Simulation summary

Al₃Ba₃Ge₂Si in P6̄2m, no. 189 (spin-orbit: if heavy) was studied in r²SCAN, where its Allen-Dynes logarithmic average frequency ω_ln (r2SCAN, any SOC correction included) equals 7.8 meV, its clean-limit λ_L (r2SCAN, SOC-corrected where applicable) equals 93 nm, its ξ_clean (r²SCAN, incl. spin-orbit coupling correction, if any) equals 28 nm, its r2SCAN Fermi-surface spread of the superconducting gap Δ_k, including any spin-orbit correction equals 23 % and its product λ⟨ω²⟩ of EPC constant and mean square phonon frequency in r2SCAN, with any SOC correction equals 169 meV².
intermetallic Nb₄CoNi in P4/mcc, no. 124 (spin-orbit: if heavy) was studied in r²SCAN, where its Allen-Dynes logarithmic average frequency ω_ln (r2SCAN, any SOC correction included) equals 17.3 meV, its clean-limit λ_L (r2SCAN, SOC-corrected where applicable) equals 75 nm, its ξ_clean (r²SCAN, incl. spin-orbit coupling correction, if any) equals 63 nm, its r2SCAN Fermi-surface spread of the superconducting gap Δ_k, including any spin-orbit correction equals 32 %, its product λ⟨ω²⟩ of EPC constant and mean square phonon frequency in r2SCAN, with any SOC correction equals 243 meV² and its μ₀H_c(0 K) equals 54 mT.
Within r²SCAN, the indium titanium nitride In₂Ti₉N₈ in P3̄m1, no. 164 (spin-orbit: if heavy) is found to have an Allen-Dynes logarithmic average frequency ω_ln (r2SCAN, any SOC correction included) of 32.3 meV, a clean-limit λ_L (r2SCAN, SOC-corrected where applicable) of 74 nm, a ξ_clean (r²SCAN, incl. spin-orbit coupling correction, if any) of 34 nm, a r2SCAN Fermi-surface spread of the superconducting gap Δ_k, including any spin-orbit correction of 48 %, a product λ⟨ω²⟩ of EPC constant and mean square phonon frequency in r2SCAN, with any SOC correction of 1091 meV² and a pair-breaking current density in the absence of defects of 54 MA/cm².
Within r²SCAN, the magnesium boride Mg₃B₂ in R3̄m, no. 166 (spin-orbit: if heavy) is found to have an Allen-Dynes logarithmic average frequency ω_ln (r2SCAN, any SOC correction included) of 35.7 meV and a product λ⟨ω²⟩ of EPC constant and mean square phonon frequency in r2SCAN, with any SOC correction of 549 meV².
Within r²SCAN, the zirconium niobium nitride ZrNb₁₂N in I4/mmm, no. 139 (spin-orbit: if heavy) is found to have an Allen-Dynes logarithmic average frequency ω_ln (r2SCAN, any SOC correction included) of 12.8 meV, a clean-limit λ_L (r2SCAN, SOC-corrected where applicable) of 50 nm, a ξ_clean (r²SCAN, incl. spin-orbit coupling correction, if any) of 18 nm, a r2SCAN Fermi-surface spread of the superconducting gap Δ_k, including any spin-orbit correction of 33 %, a product λ⟨ω²⟩ of EPC constant and mean square phonon frequency in r2SCAN, with any SOC correction of 360 meV² and a μ₀H_c(0 K) of 268 mT.
Within r²SCAN, Nb4MoGaAl2 in I4/mcm (spin-orbit: if heavy) is found to have an Allen-Dynes logarithmic average frequency ω_ln (r2SCAN, any SOC correction included) of 15.9 meV, a clean-limit λ_L (r2SCAN, SOC-corrected where applicable) of 92 nm, a ξ_clean (r²SCAN, incl. spin-orbit coupling correction, if any) of 24 nm, a r2SCAN Fermi-surface spread of the superconducting gap Δ_k, including any spin-orbit correction of 54 % and a product λ⟨ω²⟩ of EPC constant and mean square phonon frequency in r2SCAN, with any SOC correction of 318 meV².
Mo2GaB in P63/mmc (spin-orbit: if heavy) was studied in r²SCAN, where its Allen-Dynes logarithmic average frequency ω_ln (r2SCAN, any SOC correction included) equals 20.9 meV and its product λ⟨ω²⟩ of EPC constant and mean square phonon frequency in r2SCAN, with any SOC correction equals 414 meV².
Within r²SCAN, the indium niobium nitride InNb₆N₃ in P6₃/mmc, no. 194 (spin-orbit: if heavy) is found to have an Allen-Dynes logarithmic average frequency ω_ln (r2SCAN, any SOC correction included) of 23.5 meV, a clean-limit λ_L (r2SCAN, SOC-corrected where applicable) of 67 nm, a ξ_clean (r²SCAN, incl. spin-orbit coupling correction, if any) of 30 nm, a r2SCAN Fermi-surface spread of the superconducting gap Δ_k, including any spin-orbit correction of 34 %, a product λ⟨ω²⟩ of EPC constant and mean square phonon frequency in r2SCAN, with any SOC correction of 855 meV² and a pair-breaking current density in the absence of defects of 75 MA/cm².
Ru₃Ti₃AsP₂ in P6̄2m, no. 189 (spin-orbit: if heavy) was studied in r²SCAN, where its Allen-Dynes logarithmic average frequency ω_ln (r2SCAN, any SOC correction included) equals 16.4 meV, its clean-limit λ_L (r2SCAN, SOC-corrected where applicable) equals 115 nm, its ξ_clean (r²SCAN, incl. spin-orbit coupling correction, if any) equals 12 nm, its r2SCAN Fermi-surface spread of the superconducting gap Δ_k, including any spin-orbit correction equals 28 % and its product λ⟨ω²⟩ of EPC constant and mean square phonon frequency in r2SCAN, with any SOC correction equals 401 meV².
intermetallic Nb₃Cu in P4/nmm, no. 129 (spin-orbit: if heavy) was studied in r²SCAN, where its Allen-Dynes logarithmic average frequency ω_ln (r2SCAN, any SOC correction included) equals 14.9 meV, its clean-limit λ_L (r2SCAN, SOC-corrected where applicable) equals 47 nm, its ξ_clean (r²SCAN, incl. spin-orbit coupling correction, if any) equals 72 nm, its r2SCAN Fermi-surface spread of the superconducting gap Δ_k, including any spin-orbit correction equals 48 % and its product λ⟨ω²⟩ of EPC constant and mean square phonon frequency in r2SCAN, with any SOC correction equals 247 meV².
ZrTi3N4 in Cmmm (spin-orbit: if heavy) was studied in r²SCAN, where its Allen-Dynes logarithmic average frequency ω_ln (r2SCAN, any SOC correction included) equals 29.8 meV, its clean-limit λ_L (r2SCAN, SOC-corrected where applicable) equals 37 nm, its ξ_clean (r²SCAN, incl. spin-orbit coupling correction, if any) equals 39 nm, its r2SCAN Fermi-surface spread of the superconducting gap Δ_k, including any spin-orbit correction equals 35 % and its product λ⟨ω²⟩ of EPC constant and mean square phonon frequency in r2SCAN, with any SOC correction equals 1196 meV².
Al2B in P-3m1 (spin-orbit: if heavy) was studied in r²SCAN, where its Allen-Dynes logarithmic average frequency ω_ln (r2SCAN, any SOC correction included) equals 28.6 meV, its clean-limit λ_L (r2SCAN, SOC-corrected where applicable) equals 25 nm, its ξ_clean (r²SCAN, incl. spin-orbit coupling correction, if any) equals 851 nm, its r2SCAN Fermi-surface spread of the superconducting gap Δ_k, including any spin-orbit correction equals 56 % and its product λ⟨ω²⟩ of EPC constant and mean square phonon frequency in r2SCAN, with any SOC correction equals 675 meV².
Within r²SCAN, intermetallic Sr₂Ni₂Cu in P3̄m1, no. 164 (spin-orbit: if heavy) is found to have an Allen-Dynes logarithmic average frequency ω_ln (r2SCAN, any SOC correction included) of 11.2 meV and a product λ⟨ω²⟩ of EPC constant and mean square phonon frequency of 34 meV².
Within r²SCAN, Sr4CdSi7 in P-6m2 (spin-orbit: if heavy) is found to have an Allen-Dynes logarithmic average frequency ω_ln (r2SCAN, any SOC correction included) of 13.6 meV, a clean-limit λ_L (r2SCAN, SOC-corrected where applicable) of 76 nm, a ξ_clean (r²SCAN, incl. spin-orbit coupling correction, if any) of 49 nm, a r2SCAN Fermi-surface spread of the superconducting gap Δ_k, including any spin-orbit correction of 46 % and a product λ⟨ω²⟩ of EPC constant and mean square phonon frequency in r2SCAN, with any SOC correction of 360 meV².
Within r²SCAN, the palladium sulfide Pd₃S in Cmcm, no. 63 (spin-orbit: if heavy) is found to have an Allen-Dynes logarithmic average frequency ω_ln (r2SCAN, any SOC correction included) of 12.6 meV and a product λ⟨ω²⟩ of EPC constant and mean square phonon frequency in r2SCAN, with any SOC correction of 73 meV².
the aluminum titanium nitride AlTi₄N₅ in I4/mmm, no. 139 (spin-orbit: if heavy) was studied in r²SCAN, where its Allen-Dynes logarithmic average frequency ω_ln (r2SCAN, any SOC correction included) equals 33.1 meV, its intrinsic London penetration depth equals 43 nm, its ξ_clean (r²SCAN, incl. spin-orbit coupling correction, if any) equals 26 nm, its r2SCAN Fermi-surface spread of the superconducting gap Δ_k, including any spin-orbit correction equals 29 % and its product λ⟨ω²⟩ of EPC constant and mean square phonon frequency in r2SCAN, with any SOC correction equals 1442 meV².
the zirconium niobium carbide Zr₃Nb₃C in Fd3̄m, no. 227 (spin-orbit: if heavy) was studied in r²SCAN, where its Allen-Dynes logarithmic average frequency ω_ln (r2SCAN, any SOC correction included) equals 16.4 meV, its clean-limit λ_L (r2SCAN, SOC-corrected where applicable) equals 124 nm, its ξ_0 (clean limit) equals 5 nm, its r2SCAN Fermi-surface spread of the superconducting gap Δ_k, including any spin-orbit correction equals 26 % and its product λ⟨ω²⟩ of EPC constant and mean square phonon frequency in r2SCAN, with any SOC correction equals 585 meV².
RuCu7H6 in Fm-3m (spin-orbit: if heavy) was studied in r²SCAN, where its Allen-Dynes logarithmic average frequency ω_ln (r2SCAN, any SOC correction included) equals 29.4 meV, its clean-limit λ_L (r2SCAN, SOC-corrected where applicable) equals 62 nm, its ξ_clean (r²SCAN, incl. spin-orbit coupling correction, if any) equals 65 nm, its r2SCAN Fermi-surface spread of the superconducting gap Δ_k, including any spin-orbit correction equals 90 % and its product λ⟨ω²⟩ of EPC constant and mean square phonon frequency in r2SCAN, with any SOC correction equals 2303 meV².
intermetallic GaAl₃ in R3̄m, no. 166 (spin-orbit: if heavy) was studied in r²SCAN, where its Allen-Dynes logarithmic average frequency ω_ln (r2SCAN, any SOC correction included) equals 18.6 meV, its clean-limit λ_L (r2SCAN, SOC-corrected where applicable) equals 21 nm, its ξ_clean (r²SCAN, incl. spin-orbit coupling correction, if any) equals 688 nm, its r2SCAN Fermi-surface spread of the superconducting gap Δ_k, including any spin-orbit correction equals 39 % and its product λ⟨ω²⟩ of EPC constant and mean square phonon frequency in r2SCAN, with any SOC correction equals 318 meV².
Within r²SCAN, YB₂C₂ in Pbam, no. 55 (spin-orbit: if heavy) is found to have an Allen-Dynes logarithmic average frequency ω_ln (r2SCAN, any SOC correction included) of 41.7 meV, a clean-limit λ_L (r2SCAN, SOC-corrected where applicable) of 53 nm, a ξ_clean (r²SCAN, incl. spin-orbit coupling correction, if any) of 3061 nm and a product λ⟨ω²⟩ of EPC constant and mean square phonon frequency in r2SCAN, with any SOC correction of 1488 meV².
Within r²SCAN, Zn₂LiGeO₄ in I4̄2m, no. 121 (spin-orbit: if heavy) is found to have an Allen-Dynes logarithmic average frequency ω_ln (r2SCAN, any SOC correction included) of 29.9 meV, a clean-limit λ_L (r2SCAN, SOC-corrected where applicable) of 74 nm, a ξ_clean (r²SCAN, incl. spin-orbit coupling correction, if any) of 65 nm, a r2SCAN Fermi-surface spread of the superconducting gap Δ_k, including any spin-orbit correction of 14 % and a product λ⟨ω²⟩ of EPC constant and mean square phonon frequency in r2SCAN, with any SOC correction of 858 meV².
Within r²SCAN, the calcium magnesium boride CaMgB₄ in P6/mmm, no. 191 (spin-orbit: if heavy) is found to have an Allen-Dynes logarithmic average frequency ω_ln (r2SCAN, any SOC correction included) of 50.1 meV, a clean-limit λ_L (r2SCAN, SOC-corrected where applicable) of 49 nm, a ξ_clean (r²SCAN, incl. spin-orbit coupling correction, if any) of 23 nm, a r2SCAN Fermi-surface spread of the superconducting gap Δ_k, including any spin-orbit correction of 195 % and a product λ⟨ω²⟩ of EPC constant and mean square phonon frequency in r2SCAN, with any SOC correction of 2419 meV².
the scandium sulfide Sc₇S₈ in Fm3̄m, no. 225 (spin-orbit: if heavy) was studied in r²SCAN, where its Allen-Dynes logarithmic average frequency ω_ln (r2SCAN, any SOC correction included) equals 21.3 meV, its clean-limit λ_L (r2SCAN, SOC-corrected where applicable) equals 52 nm, its ξ_clean (r²SCAN, incl. spin-orbit coupling correction, if any) equals 1368 nm and its product λ⟨ω²⟩ of EPC constant and mean square phonon frequency in r2SCAN, with any SOC correction equals 232 meV².
Nb₄CN₂ in Cmmm, no. 65 (spin-orbit: if heavy) was studied in r²SCAN, where its Allen-Dynes logarithmic average frequency ω_ln (r2SCAN, any SOC correction included) equals 21.8 meV, its clean-limit λ_L (r2SCAN, SOC-corrected where applicable) equals 48 nm, its ξ_clean (r²SCAN, incl. spin-orbit coupling correction, if any) equals 49 nm, its r2SCAN Fermi-surface spread of the superconducting gap Δ_k, including any spin-orbit correction equals 111 % and its product λ⟨ω²⟩ of EPC constant and mean square phonon frequency in r2SCAN, with any SOC correction equals 784 meV².
Ti2MoZn in Fm-3m (spin-orbit: if heavy) was studied in r²SCAN, where its Allen-Dynes logarithmic average frequency ω_ln (r2SCAN, any SOC correction included) equals 19.1 meV, its clean-limit λ_L (r2SCAN, SOC-corrected where applicable) equals 61 nm, its ξ_clean (r²SCAN, incl. spin-orbit coupling correction, if any) equals 30 nm, its r2SCAN Fermi-surface spread of the superconducting gap Δ_k, including any spin-orbit correction equals 29 %, its product λ⟨ω²⟩ of EPC constant and mean square phonon frequency in r2SCAN, with any SOC correction equals 399 meV² and its pair-breaking current density in the absence of defects equals 90 MA/cm².
Zr₂CO in R3̄m, no. 166 (spin-orbit: if heavy) was studied in r²SCAN, where its Allen-Dynes logarithmic average frequency ω_ln (r2SCAN, any SOC correction included) equals 29.8 meV, its clean-limit λ_L (r2SCAN, SOC-corrected where applicable) equals 41 nm, its ξ_clean (r²SCAN, incl. spin-orbit coupling correction, if any) equals 455 nm, its r2SCAN Fermi-surface spread of the superconducting gap Δ_k, including any spin-orbit correction equals 54 % and its product λ⟨ω²⟩ of EPC constant and mean square phonon frequency in r2SCAN, with any SOC correction equals 672 meV².
Within r²SCAN, the lanthanum silicide LaSi₂ in P6/mmm, no. 191 (spin-orbit: if heavy) is found to have an Allen-Dynes logarithmic average frequency ω_ln (r2SCAN, any SOC correction included) of 16.0 meV, a clean-limit λ_L (r2SCAN, SOC-corrected where applicable) of 46 nm, a ξ_clean (r²SCAN, incl. spin-orbit coupling correction, if any) of 31 nm, a r2SCAN Fermi-surface spread of the superconducting gap Δ_k, including any spin-orbit correction of 17 % and a product λ⟨ω²⟩ of EPC constant and mean square phonon frequency in r2SCAN, with any SOC correction of 621 meV².
Zr5Ti3Tc in R3 (spin-orbit: if heavy) was studied in r²SCAN, where its Allen-Dynes logarithmic average frequency ω_ln (r2SCAN, any SOC correction included) equals 10.7 meV, its clean-limit λ_L (r2SCAN, SOC-corrected where applicable) equals 120 nm, its ξ_0 (clean limit) equals 15 nm, its r2SCAN Fermi-surface spread of the superconducting gap Δ_k, including any spin-orbit correction equals 14 % and its product λ⟨ω²⟩ of EPC constant and mean square phonon frequency in r2SCAN, with any SOC correction equals 218 meV².
Within r²SCAN, NbV2Si in P42/mmc (spin-orbit: if heavy) is found to have an Allen-Dynes logarithmic average frequency ω_ln (r2SCAN, any SOC correction included) of 20.6 meV, a clean-limit λ_L (r2SCAN, SOC-corrected where applicable) of 85 nm, a ξ_clean (r²SCAN, incl. spin-orbit coupling correction, if any) of 8 nm, a r2SCAN Fermi-surface spread of the superconducting gap Δ_k, including any spin-orbit correction of 34 % and a product λ⟨ω²⟩ of EPC constant and mean square phonon frequency in r2SCAN, with any SOC correction of 585 meV².
intermetallic La₆MgIn in Fm3̄m, no. 225 (spin-orbit: if heavy) was studied in r²SCAN, where its Allen-Dynes logarithmic average frequency ω_ln (r2SCAN, any SOC correction included) equals 5.2 meV, its clean-limit λ_L (r2SCAN, SOC-corrected where applicable) equals 95 nm, its ξ_clean (r²SCAN, incl. spin-orbit coupling correction, if any) equals 16 nm, its r2SCAN Fermi-surface spread of the superconducting gap Δ_k, including any spin-orbit correction equals 20 % and its product λ⟨ω²⟩ of EPC constant and mean square phonon frequency in r2SCAN, with any SOC correction equals 74 meV².
TiGe in Cmcm (spin-orbit: if heavy) was studied in r²SCAN, where its Allen-Dynes logarithmic average frequency ω_ln (r2SCAN, any SOC correction included) equals 19.6 meV and its product λ⟨ω²⟩ of EPC constant and mean square phonon frequency in r2SCAN, with any SOC correction equals 177 meV².
the magnesium aluminum titanium nitride MgAl₄Ti₅N₁₀ in P3m1, no. 156 (spin-orbit: if heavy) was studied in r²SCAN, where its Allen-Dynes logarithmic average frequency ω_ln (r2SCAN, any SOC correction included) equals 27.7 meV, its clean-limit λ_L (r2SCAN, SOC-corrected where applicable) equals 86 nm, its ξ_clean (r²SCAN, incl. spin-orbit coupling correction, if any) equals 14 nm, its r2SCAN Fermi-surface spread of the superconducting gap Δ_k, including any spin-orbit correction equals 32 % and its product λ⟨ω²⟩ of EPC constant and mean square phonon frequency in r2SCAN, with any SOC correction equals 1352 meV².